Simulation summary

We ran r²SCAN+rVV10 on the (01-13) face of ordered Ga0.5Al0.5N (P3m1) and found that its surface formation energy is 2.94 J/m².
We ran r²SCAN on the (100) face of Ti3WC4 (Pm-3m) and found that its surface formation energy is 1.61 J/m².
When the (100) face of orthorhombic BaCl2 is calculated with r²SCAN+rVV10, the surface formation energy is 0.43 J/m².
We ran r²SCAN+rVV10 on the (112) face of Ba2OTe (P4/nmm) and found that its surface formation energy is 0.38 J/m².
We ran r²SCAN on the (110) face of Li2CaSiS4 (I-42m) and found that its surface formation energy is 0.52 J/m².
When the (101) face of DyIr2Si2 (P4/nmm) is calculated with r²SCAN, the surface formation energy is 1.91 J/m².
We ran GGA-PBEsol on the (100) face of Nb4Cr2Si5 (Ibam) (no spin) and found that its surface formation energy is 2.22 J/m².
When the (11-1) face of Ge2AsTe6 (C2/c) is calculated with r²SCAN+rVV10, the surface formation energy is 0.32 J/m².
We ran r²SCAN on the (010) surface of Mg2HgTe3 (Imm2) and found that its surface formation energy is 0.30 J/m².
When the (110) surface of MgCd2ZnTe4 (I-42m) is calculated with r²SCAN, the surface formation energy is 0.31 J/m².
We ran r²SCAN on the (110) face of BaY2NiO5 (Immm) (remark: may be polar) and found that its surface formation energy is 1.10 J/m².
When the (211) face of ScTaRu2 (Fm-3m) is calculated with GGA-PBEsol, the surface formation energy is 2.84 J/m².
When the (102) surface of In4SnSb2Se (I-42m) is calculated with r²SCAN+rVV10, the surface formation energy is 0.54 J/m².
We ran r²SCAN on the (12-35) face of Fe4Zn (R-3m) and found that its surface formation energy is 2.28 J/m².
When the (001) face of NaBa3O2 (P21/m) is calculated with r²SCAN, the surface formation energy is 0.17 J/m².
We ran r²SCAN on the (110) surface of AgHgTeF (Pmma) (remark: perhaps lowered by a distortion) and found that its surface formation energy is 0.13 J/m².
We ran r²SCAN+rVV10 on the (110) surface of TlSe-type InGaSe2 (I4/mcm) and found that its surface formation energy is 0.26 J/m².
When the (100) surface of CaMg4Ir (Pmma) is calculated with GGA-PBEsol, the surface formation energy is 0.84 J/m².
We ran r²SCAN on the (112) face of Hf3Al2 (P42/mnm) and found that its surface formation energy is 1.99 J/m².
When the (111) face of NiInSb (F-43m) (no spin) is calculated with r²SCAN+rVV10, the surface formation energy is 0.82 J/m².
When the (100) face of In4SbS8 (F-43m) is calculated with r²SCAN+rVV10, the surface formation energy is 0.32 J/m².
We ran r²SCAN+rVV10 on the (21-30) surface of hexagonal InGaO3 (P63/mmc) and found that its surface formation energy is 1.58 J/m².
We ran r²SCAN on the (111) face of La3ZrPd12 (Im-3m) and found that its surface formation energy is 1.36 J/m².
We ran r²SCAN on the (321) face of W5Ge3 (I4/mcm) and found that its surface formation energy is 1.70 J/m².